At the r2SCAN meta-GGA level, Zr₃Ni₄Al₂ (C2/m) shows an optical reflectivity R at 450 nm of 49 %, an optical reflectivity R at 550 nm of 54 %, an optical reflectivity R at 633 nm of 56 % and an optical reflectivity R at 650 nm of 56 %.
At the r2SCAN meta-GGA level, VFeCoRu (Pmmm) shows an optical reflectivity R at 450 nm of 59 %, an optical reflectivity R at 550 nm of 59 %, an optical reflectivity R at 633 nm of 59 % and an optical reflectivity R at 650 nm of 59 %.
At the r2SCAN meta-GGA level, Sr2Pd6As3 (P-62m) shows an optical reflectivity R at 450 nm of 51 %, an optical reflectivity R at 550 nm of 51 %, an optical reflectivity R at 633 nm of 52 % and an optical reflectivity R at 650 nm of 52 %.
According to r2SCAN meta-GGA, NiPd₂Ge₄ (R3̄m) has an optical reflectivity R at 450 nm of 58 %, an optical reflectivity R at 550 nm of 57 %, an optical reflectivity R at 633 nm of 59 % and an optical reflectivity R at 650 nm of 59 %.
At the r2SCAN meta-GGA level, LaMg₆Ni₆ (Immm) shows an optical reflectivity R at 450 nm of 50 %, an optical reflectivity R at 550 nm of 57 %, an optical reflectivity R at 633 nm of 66 % and an optical reflectivity R at 650 nm of 66 %.
At the r2SCAN meta-GGA level, Hf₂V₃Rh (R3̄m) shows an optical reflectivity R at 450 nm of 56 %, an optical reflectivity R at 550 nm of 64 %, an optical reflectivity R at 633 nm of 67 % and an optical reflectivity R at 650 nm of 68 %.
According to r²SCAN+rVV10, Ca2AuBi (P4/mmm) has an optical reflectivity R at 450 nm of 47 %, an optical reflectivity R at 550 nm of 59 %, an optical reflectivity R at 633 nm of 67 % and an optical reflectivity R at 650 nm of 69 %.
According to r2SCAN meta-GGA, Y₂IrCu₂ (C2/m) has an optical reflectivity R at 450 nm of 53 %, an optical reflectivity R at 550 nm of 52 %, an optical reflectivity R at 633 nm of 56 % and an optical reflectivity R at 650 nm of 56 %.
According to r2SCAN meta-GGA, ScGaAl (P6̄m2) has an optical reflectivity R at 450 nm of 54 %, an optical reflectivity R at 550 nm of 49 %, an optical reflectivity R at 633 nm of 55 % and an optical reflectivity R at 650 nm of 56 %.
According to r2SCAN meta-GGA, Pd6Pt2Ge (P-1) has an optical reflectivity R at 450 nm of 61 %, an optical reflectivity R at 550 nm of 66 %, an optical reflectivity R at 633 nm of 68 % and an optical reflectivity R at 650 nm of 69 %.
According to r2SCAN meta-GGA, LaYAg₄ (Cmmm) has an optical reflectivity R at 450 nm of 51 %, an optical reflectivity R at 550 nm of 57 %, an optical reflectivity R at 633 nm of 55 % and an optical reflectivity R at 650 nm of 54 %.
At the r2SCAN meta-GGA level, Rb₄Hg₂O (C2/m) shows an optical reflectivity R at 450 nm of 18 %, an optical reflectivity R at 550 nm of 21 %, an optical reflectivity R at 633 nm of 26 % and an optical reflectivity R at 650 nm of 27 %.
At the r2SCAN meta-GGA level, Ba₄CaCu₃O₉ (Pm3̄n) shows an optical reflectivity R at 450 nm of 11 %, an optical reflectivity R at 550 nm of 9 %, an optical reflectivity R at 633 nm of 7 % and an optical reflectivity R at 650 nm of 6 %.
According to r2SCAN meta-GGA, AgZn₃Ga₃ (P6₃/m) has an optical reflectivity R at 450 nm of 88 %, an optical reflectivity R at 550 nm of 88 %, an optical reflectivity R at 633 nm of 88 % and an optical reflectivity R at 650 nm of 88 %.
According to r2SCAN meta-GGA, Y₃Mg₃Ir₂Cu (P6̄2m) has an optical reflectivity R at 450 nm of 55 %, an optical reflectivity R at 550 nm of 60 %, an optical reflectivity R at 633 nm of 60 % and an optical reflectivity R at 650 nm of 62 %.
According to r2SCAN meta-GGA, CuAu-type MgIn has an optical reflectivity R at 450 nm of 83 %, an optical reflectivity R at 550 nm of 85 %, an optical reflectivity R at 633 nm of 81 % and an optical reflectivity R at 650 nm of 80 %.
At the r2SCAN meta-GGA level, Zr₆AgSb₂ (P6̄2m) shows an optical reflectivity R at 450 nm of 49 %, an optical reflectivity R at 550 nm of 54 %, an optical reflectivity R at 633 nm of 54 % and an optical reflectivity R at 650 nm of 54 %.
At the r2SCAN meta-GGA level, YFe₂Ge₂ (I4/mmm) shows an optical reflectivity R at 450 nm of 41 %, an optical reflectivity R at 550 nm of 45 %, an optical reflectivity R at 633 nm of 51 % and an optical reflectivity R at 650 nm of 52 %.
At the r2SCAN meta-GGA level, AuZn₆Ga (P1̄) shows an optical reflectivity R at 450 nm of 72 %, an optical reflectivity R at 550 nm of 69 %, an optical reflectivity R at 633 nm of 66 % and an optical reflectivity R at 650 nm of 66 %.
At the r2SCAN meta-GGA level, Sc₃Zr₂Si₃ (P6₃/mcm) shows an optical reflectivity R at 450 nm of 43 %, an optical reflectivity R at 550 nm of 49 %, an optical reflectivity R at 633 nm of 48 % and an optical reflectivity R at 650 nm of 48 %.
According to r2SCAN meta-GGA, Cu6Ga6Sn (Immm) has an optical reflectivity R at 450 nm of 75 %, an optical reflectivity R at 550 nm of 77 %, an optical reflectivity R at 633 nm of 76 % and an optical reflectivity R at 650 nm of 77 %.
At the r2SCAN meta-GGA level, ordered ScHf₀.₅Zr₁.₅N₃ (C2/m) shows an optical reflectivity R at 450 nm of 7 %, an optical reflectivity R at 550 nm of 85 %, an optical reflectivity R at 633 nm of 90 % and an optical reflectivity R at 650 nm of 90 %.
At the r2SCAN meta-GGA level, CaAgAuSi2 (I-4m2) shows an optical reflectivity R at 450 nm of 43 %, an optical reflectivity R at 550 nm of 38 %, an optical reflectivity R at 633 nm of 39 % and an optical reflectivity R at 650 nm of 42 %.
According to r2SCAN meta-GGA, AgGa₄Al₅ (C2/m) has an optical reflectivity R at 450 nm of 89 %, an optical reflectivity R at 550 nm of 91 %, an optical reflectivity R at 633 nm of 91 % and an optical reflectivity R at 650 nm of 91 %.
According to r2SCAN meta-GGA, Sc₈Ru₂Pd (Imm2) has an optical reflectivity R at 450 nm of 48 %, an optical reflectivity R at 550 nm of 49 %, an optical reflectivity R at 633 nm of 50 % and an optical reflectivity R at 650 nm of 51 %.
According to r2SCAN meta-GGA, testibiopalladite (PdSbTe) has an optical reflectivity R at 450 nm of 60 %, an optical reflectivity R at 550 nm of 51 %, an optical reflectivity R at 633 nm of 53 % and an optical reflectivity R at 650 nm of 53 %.
According to r2SCAN meta-GGA, CsV₂TeO₈ (P3̄) has an optical reflectivity R at 450 nm of 14 %, an optical reflectivity R at 550 nm of 7 %, an optical reflectivity R at 633 nm of 3 % and an optical reflectivity R at 650 nm of 29 %.
According to r2SCAN meta-GGA, Ni₄FeS₄ (I4̄2m) has an optical reflectivity R at 450 nm of 49 %, an optical reflectivity R at 550 nm of 57 %, an optical reflectivity R at 633 nm of 59 % and an optical reflectivity R at 650 nm of 59 %.
According to r2SCAN meta-GGA, YZr₃Zn₄ (R3̄m) has an optical reflectivity R at 450 nm of 48 %, an optical reflectivity R at 550 nm of 53 %, an optical reflectivity R at 633 nm of 55 % and an optical reflectivity R at 650 nm of 54 %.
At the r2SCAN meta-GGA level, La₄RhIrAu₂ (P2/m) shows an optical reflectivity R at 450 nm of 42 %, an optical reflectivity R at 550 nm of 50 %, an optical reflectivity R at 633 nm of 62 % and an optical reflectivity R at 650 nm of 63 %.
At the r2SCAN meta-GGA level, YNi₂P₂ (P4/nmm) shows an optical reflectivity R at 450 nm of 49 %, an optical reflectivity R at 550 nm of 48 %, an optical reflectivity R at 633 nm of 48 % and an optical reflectivity R at 650 nm of 47 %.
At the r2SCAN meta-GGA level, Y₄CuZn₃ (P4/mmm) shows an optical reflectivity R at 450 nm of 45 %, an optical reflectivity R at 550 nm of 47 %, an optical reflectivity R at 633 nm of 48 % and an optical reflectivity R at 650 nm of 48 %.